Simulation summary

With binary-encounter-Bethe (BEB) theory on G0W0 levels//ωB97X-D3(BJ), we obtain for gaseous TeO2 (name: tellurium dioxide) (remark: this method missed its lab check) a maximum total electron-impact ionization cross section of 7.63 Å². With rev-vdW-DF2, we obtain for SiH4 adsorbed on Si-terminated PtSi(011) (axes b < a < c) precovered with 4.4 PF3 per nm² (1.58 nm² cell) (remark: the layer rearranges into a lower form than its reference; the search may have missed a lower arrangement of the layer) a total net Bader charge summed over the adsorbate atoms of 0.03 e, a Δφ on adsorption of 0.00 eV and a top harmonic vibrational frequency of the adsorbed species of 2197 cm^-1. With r2SCAN on HSE06 geometries, we obtain for a complex of a substitutional Zr impurity at the Hf site and a substitutional Ta impurity at the Hf site in baddeleyite-type HfO2 (charge 0, spin 1/2, about C1 symmetry, nucleus: Hf with 7 O at 2.05 to 2.25 Å, 4.04 Å from the atom with the most spin) (remark: hardly checked against measurements for such a metal; the isotropic part lacks core polarization) an A_iso(¹⁷⁷Hf) of 6.49 MHz and a ¹⁷⁷Hf dipolar HFC A_dip (A∥ = A_iso + 2A_dip) of 0.56 MHz. Calculations on gaseous Mn(O2CH)2 (name: bis(formato)manganese) with binary-encounter-Bethe (BEB) theory on G0W0 levels//ωB97X-D3(BJ) (remark: not checked against measurements) yield an electron-impact ionisation rate coefficient for Maxwellian electrons at kT = 2 eV of 1.5e-16 m³/s, an electron-impact ionisation rate coefficient for Maxwellian electrons at kT = 3 eV of 1.5e-15 m³/s, an electron-impact ionisation rate coefficient for Maxwellian electrons at kT = 5 eV of 1.2e-14 m³/s and an electron-impact ionisation rate coefficient for Maxwellian electrons at kT = 10 eV of 7.3e-14 m³/s.